Computed values

## Hf5ScRh4 in P4/mmm
PET-OMat-S (machine-learned potential) results
heat of formation: -0.7 eV atom⁻¹

## Nb3HfSi2Sn2 in #187
PET-OMat-S (machine-learned potential) results
C44: 119.4 GPa
Hill-averaged Poisson ratio: 0.287
polycrystalline longitudinal elastic wave velocity v_l: 5.191 km/s
shear sound speed (polycrystalline): 2.837 km/s
Debye temperature from elastic wave velocities: 347.3 K